We ran r2SCAN ΔSCF on r2SCAN+rVV10 geometries on a surface N atom (bonded to Si, and to Mo of the adsorbate; accepting an H bond from N; level with the adsorbate-free surface's top heavy atom) beside the adsorbed product of the step N-MoCl4* + N2H4 → N-MoCl3(NHNH2)* + HCl (earlier: MoCl5 binds at N-H and loses Cl as HCl) on Si3N4(0001) (β phase, NH2: 6.0 nm⁻², NH: 6.0 nm⁻²) (adsorbed at an areal density of 0.67/nm²) (remark: its lab check passed, but had no case like this; the product may have lower forms) and found that its N 1s core-level binding energy (CLBE, from the surface's pre-adsorption vacuum level, aligned to one measured peak) is 400.53 eV, its binding energy offset of the nitrogen 1s photoemission peak from the substrate's own peak is 0.11 eV, its initial-state component of the N 1s binding energy shift with respect to the substrate line is 0.72 eV and its final-state component of the N 1s CLS (referenced to the substrate line) is -0.61 eV.
When an N atom (in Cl4H2NSi2; bonded to 2 H and Si; accepting an H bond from O, donating an H bond to O) of the adsorbed product of the step O-Si(SiCl3)Cl2* + NH3 → O-Si(SiCl3)Cl(NH2)* + HCl (earlier: Si2Cl6 binds at O-H and loses Cl as HCl; SiCl3 = trichlorosilyl) on (101) surface of α-cristobalite SiO2 with a single-silanol density of 4.9 nm⁻² (adsorbed at an areal density of 0.61/nm²) is calculated with HSE06 ΔSCF on r2SCAN+rVV10 geometries (remark: its lab check passed, but had no case like this; the product may have lower forms), the N 1s core-level binding energy (CLBE, from the surface's pre-adsorption vacuum level, aligned to one measured peak) is 404.95 eV.
We ran r2SCAN ΔSCF on r2SCAN+rVV10 geometries on an N atom (bonded to 3 C) of intact adsorbed NEt3 on Ru(0001)-(2×2) with 0.25 ML of O in hcp sites (adsorbed at an areal density of 0.99/nm²) (remark: its lab check passed, but had no case like this) and found that its N 1s core-level binding energy relative to E_F (calibrated against one experimental peak) is 398.67 eV.
When NH2/H-terminated AlN(10-10) (one NH2 on each top-layer Al, one H on each top-layer N) is calculated with HSE06 ΔSCF on r2SCAN+rVV10 geometries (remark: its lab check passed, but had no case like this), the N 1s core-electron binding energy (CEBE) in the slab interior at ~6 Å depth, referred to vacuum and anchored to one measured line is 400.94 eV.
When an N atom (in N2; bonded to N) of reacted N2O (split into N2 (on Mo) and O (on Mo)) on 0.5 ML O(3-fold hollow)/Mo(110)-(2×1) (adsorbed at an areal density of 0.89/nm²) is calculated with RPBE ΔSCF on r2SCAN+rVV10 geometries (remark: other products may be lower), the N 1s core-level binding energy relative to E_F (calibrated against one experimental peak) is 398.84 eV.
When a surface N atom (bonded to 5 Ti, and to Zr of the adsorbate; 0.1 Å above the adsorbate-free surface's top heavy atom) beside intact adsorbed ZrCl4 on pristine TiN (100) facet (adsorbed at an areal density of 0.86/nm²) is calculated with r2SCAN ΔSCF on r2SCAN+rVV10 geometries (remark: its lab check passed, but had no case like this), the N 1s core-level binding energy relative to E_F (calibrated against one experimental peak) is 397.69 eV, the binding energy offset of the nitrogen 1s photoemission peak from the substrate's own peak is 0.47 eV, the initial-state component of the N 1s binding energy shift with respect to the substrate line is 0.41 eV and the final-state component of the N 1s CLS (referenced to the substrate line) is 0.06 eV.
When an N atom (bonded to 2 C and Al; one of 2 alike) of intact adsorbed Al(NMe2)3 on amorphous Al2O3 with 7.2 OH per nm² (coverage 0.90 per nm²) is calculated with HSE06 ΔSCF on r2SCAN+rVV10 geometries (remark: its lab check passed, but had no case like this; one small patch, and a learned potential made the glass; the surface is metastable, as it has a lower form; at best metastable, as a reacted form is lower; a bond of the surface opens), the N 1s core-level binding energy (CLBE, from the surface's pre-adsorption vacuum level, aligned to one measured peak) is 402.75 eV.